First-principles data

With ωB97M-V//ωB97X-D3(BJ), we obtain for the reactant complex of the gas-phase protolysis TaF5 + HCl → TaClF4 + HF (singlet) (remark: not checked against measurements) a ΔH(298 K) relative to separated reactants of -27.0 kJ/mol. With ωB97M-V//ωB97X-D3(BJ), we obtain for the reactant complex of the gas-phase ligand exchange Cu(acac)2 + AlCl3 → Cu(acac)Cl + Al(acac)Cl2 (doublet; acac: acetylacetonate) (remark: not checked against measurements) a ΔH(298 K) relative to separated reactants of -166.7 kJ/mol. With r2SCAN-D4//ωB97X-D3(BJ), we obtain for the reactant complex of the gas-phase reaction HfCpCl3 + Si(NH2)(OSiH3)3 → Hf(NH2)CpCl2 + SiCl(OSiH3)3 (singlet; second reactant: a molecular model of an amino group on oxide; surface modeled: silicon oxynitride) (remark: not checked against measurements) a ΔH(298 K) relative to separated reactants of -78.7 kJ/mol. Calculations on the MoCl4·(CH3)2NNH2 adduct preceding gas-phase protolysis to Mo(CH3N(CH3)NH)Cl3 and HCl (triplet) with ωB97M-V//ωB97X-D3(BJ) (remark: not checked against measurements) yield a ΔH(298 K) relative to separated reactants of -117.6 kJ/mol. With PW6B95-D3(BJ)//ωB97X-D3(BJ), we obtain for the reactant complex of the gas-phase reaction Hf(CH3)2Cp2 + Si(OH)(OSiH3)3 → Hf(OSi(OSiH3)3)(CH3)Cp2 + CH4 (singlet; second reactant: a molecular model of a lone silanol; surface modeled: silica) (remark: not checked against measurements) a ΔH(298 K) relative to separated reactants of -33.5 kJ/mol. Calculations on the complex formed by WCl5 and Si(O)(OSiH3)2 before they react in the gas phase to yield W(OSiCl(OSiH3)2)Cl4 (doublet; second reactant: a molecular model of a silanone, which is an Si=O; surface modeled: silica) with ωB97M-V//ωB97X-D3(BJ) (remark: not checked against measurements; strong spin-orbit coupling is left out) yield a ΔH(298 K) relative to separated reactants of -57.9 kJ/mol. With PBE0-D3(BJ)//ωB97X-D3(BJ), we obtain for the post-reaction complex of the silylation NbF5 + SiHCl3 → Nb(SiCl3)F4 + HF in the gas phase (singlet) (remark: not checked against measurements) a ΔH(298 K) relative to separated reactants of 112.8 kJ/mol. Calculations on a gas-phase TiBr4 + SiF2 → Ti(SiBrF2)Br3 insertion intermediate (singlet, with both the old and the new bonds) with r2SCAN-D4//ωB97X-D3(BJ) (remark: not checked against measurements) yield a ΔH(298 K) relative to separated reactants of -47.0 kJ/mol. With ωB97M-V//ωB97X-D3(BJ), we obtain for an intermediate in the gas-phase exchange of ligands between TaF5 and BCl3 to give TaClF4 and BCl2F (singlet, with both the old and the new bonds) (remark: not checked against measurements) a ΔH(298 K) relative to separated reactants of -29.7 kJ/mol. Calculations on the pre-reaction complex of the gas-phase reaction HfI4 + SiH3OH → Hf(OSiH3)I3 + HI (singlet; second reactant: a molecular model of a lone silanol, in its smallest model; surface modeled: silica) with r2SCAN-D4//ωB97X-D3(BJ) (remark: not checked against measurements) yield a ΔH(298 K) relative to separated reactants of -52.9 kJ/mol. Calculations on the reactant complex of the gas-phase ligand exchange NbI5 + AlH(CH3)2 → NbHI4 + Al(CH3)2I (singlet) with r2SCAN-D4//ωB97X-D3(BJ) (remark: not checked against measurements) yield a ΔH(298 K) relative to separated reactants of -29.7 kJ/mol. With ωB97M-V//ωB97X-D3(BJ), we obtain for the product complex of the gas-phase silylation Hf(N(CH3)2)4 + SiH4 → Hf(N(CH3)2)3(SiH3) + HN(CH3)2 (singlet) (remark: not checked against measurements) a ΔH(298 K) relative to separated reactants of 15.1 kJ/mol. With PBE0-D3(BJ)//ωB97X-D3(BJ), we obtain for the product complex of the gas-phase protolysis MoCp(CO)2(NO) + HCl → MoCl(CO)2(NO) + CpH (singlet) (remark: not checked against measurements) a ΔH(298 K) relative to separated reactants of 14.2 kJ/mol. With PW6B95-D3(BJ)//ωB97X-D3(BJ), we obtain for the product complex of the gas-phase protolysis Mo(CH2CHCH2)Cp(CO)2 + CH3OH → Mo(CH3O)Cp(CO)2 + CH3CHCH2 (singlet) (remark: not checked against measurements) a ΔH(298 K) relative to separated reactants of 9.4 kJ/mol. With PBE0-D3(BJ)//ωB97X-D3(BJ), we obtain for an intermediate of the gas-phase ligand exchange NbCl5 + Al(N(CH3)2)3 → Nb(N(CH3)2)Cl4 + Al(N(CH3)2)2Cl (singlet, with both the old and the new bonds) (remark: not checked against measurements) a ΔH(298 K) relative to separated reactants of -140.8 kJ/mol. With PBE0-D3(BJ)//ωB97X-D3(BJ), we obtain for the product complex of the gas-phase ligand exchange Ni(acac)2 + AlH3 → NiH(acac) + AlH2(acac) (triplet; acac: acetylacetonate) (remark: not checked against measurements; a ground state's spin is unsure) a ΔH(298 K) relative to separated reactants of -177.4 kJ/mol.